Formula  Symmetry  Case  Functional  Remark  Substitution energy E_sub [eV]
rock-salt AlAs  -  Si_As, 1 in every 27 substituted  PBEsol  doubtful  1.19
indium copper oxide InCu3O2  R-3m, rhombohedral  Cd_In, 1 in every 4 substituted  PW91  doubtful: it includes the strain energy of another functional's geometry  0.38
ytterbium bismuth antimonide YbBiSb  Amm2, orthorhombic  Ge_Sb (next to 4 Bi, 2 Sb and 6 Yb), 1 in every 12 substituted  SevenNet-0 (machine-learned potential)  -  0.46
ordered AlAs0.5Sb0.5  P-4m2, tetragonal  Ge_As, 1 in every 8 substituted  r2SCAN  doubtful: it includes the strain energy of another functional's geometry  1.73
Au  Im-3m  Mg substituting for Au, 1 in 32  r2SCAN  doubtful: it includes the strain energy of another functional's geometry  -1.41
vanadium niobium carbide VNbC2  P-6m2, hexagonal  N_C, 1 in every 18 substituted  MACE-MPA-0 (machine-learned potential)  -  -1.24
Nb2CN  Pm  Ta substituting for Nb (site 5 of 8), 1 in 16  PBEsol  doubtful: the cells may differ in a second way, such as a distortion that only some of them made, so their differences needn't come from the stated change  -0.05
gallium aluminum arsenide Ga2AlAs3  Cm, monoclinic  Ge_As (next to 1 Al and 3 Ga), (001)-oriented, in-plane biaxial strain of -1%, 1 of 15 sites doped  AM05  doubtful: it includes the strain energy of another functional's geometry  1.32
C11b Hf2Cu  -  Zr_Hf, 1 in every 18 substituted  PET-OMat-S (machine-learned potential)  -  0.04
copper bismuth sulfide Cu3BiS3  P2_12_12_1, orthorhombic  I_S (site 2 of 3), 1 in every 12 substituted  PBE  -  0.90
cuprostibite (Cu2Sb)  -  Ni_Cu (12-fold site), (001)-oriented, in-plane biaxial strain of -1.5%, 1 of 16 sites doped  PBE  -  -0.40
Ga2PAs  R3m  Si substituting for As (site 1 of 2), 1 in 8  PBE  doubtful: it includes the strain energy of another functional's geometry  1.39
Li2CdGeSe4  I-42m  In substituting for Cd, 1 in 5  r2SCAN+D3(BJ)-ATM  doubtful  0.76
Li  Im-3m  Y substituting for Li, 1 in 54  PW91  -  0.75
InGa3SeS3  P3m1, trigonal  I_Se, 1 in every 4 substituted  LDA  doubtful: it includes the strain energy of another functional's geometry  1.20
InS  -  Te substituting for S in a sheet, 1 in 18  PBEsol  doubtful  0.63